DFT results

Task: estimate the DFT-r2SCAN result for neutral V_Cd in Ba3PdCd3 [C2/m, #12].
Answer: total magnetic moment change ΔM upon vacancy formation 0.00 Bohr magnetons

Q: What does DFT-r2SCAN give for a neutral Ag vacancy in Ag3PO4 [P-43n]?
A: The total magnetic moment change ΔM upon vacancy formation is 0.00 Bohr magnetons.

Q: What does r2SCAN+rVV10 give for a neutral La vacancy in LaGaTe2 [Cmcm]?
A: The total magnetic moment change ΔM upon vacancy formation is 0.00 Bohr magnetons.

Q: What does DFT-r2SCAN give for neutral V_Cu in CuAlOS [P21/c, #14]?
A: The total magnetic moment change ΔM upon vacancy formation is 0.00 Bohr magnetons.

Q: What does DFT-r2SCAN give for neutral V_Zn in Zn2AlO2N [Cmc21, #36]?
A: The total magnetic moment change ΔM upon vacancy formation is 1.95 Bohr magnetons.

Q: What does DFT-r2SCAN give for neutral V_Te in stannite Cu2CdSiTe4?
A: The total magnetic moment change ΔM upon vacancy formation is 0.00 Bohr magnetons.

Task: estimate the r2SCAN+rVV10 result for a neutral W vacancy in Ta2W2O11 [R-3m].
Answer: total magnetic moment change ΔM upon vacancy formation 0.00 Bohr magnetons

Task: estimate the DFT-r2SCAN result for neutral V_Mg in double perovskite La2MgGeO6.
Answer: total magnetic moment change ΔM upon vacancy formation 0.00 Bohr magnetons

Q: What does DFT-r2SCAN give for a neutral C vacancy in ZrTa2C3 [P-3m1]?
A: The total magnetic moment change ΔM upon vacancy formation is 0.00 Bohr magnetons.

Task: estimate the r2SCAN+rVV10 result for neutral V_In in K2In7Bi [P-4m2, #115].
Answer: total magnetic moment change ΔM upon vacancy formation 0.00 Bohr magnetons

Q: What does DFT-r2SCAN give for neutral V_O in BaMn2Ru4O11 [P63mc, #186]?
A: The total magnetic moment change ΔM upon vacancy formation is 0.00 Bohr magnetons.

Task: estimate the DFT-r2SCAN result for neutral V_Mg in Mg5Au2 [P63/mmc, #194].
Answer: total magnetic moment change ΔM upon vacancy formation 0.00 Bohr magnetons

Q: What does DFT-r2SCAN give for neutral V_O in La2SnO5 [Pnma, #62]?
A: The total magnetic moment change ΔM upon vacancy formation is 0.00 Bohr magnetons.

Task: estimate the DFT-r2SCAN result for neutral V_O in pyrochlore Tl2Pt2O7.
Answer: total magnetic moment change ΔM upon vacancy formation 0.00 Bohr magnetons

Task: estimate the DFT-r2SCAN result for neutral V_O in Ba2NbO4 [I4/mmm, #139].
Answer: total magnetic moment change ΔM upon vacancy formation 0.32 Bohr magnetons

Task: estimate the r2SCAN+U result for neutral V_O in β-cobalt orthosilicate.
Answer: total magnetic moment change ΔM upon vacancy formation 0.00 Bohr magnetons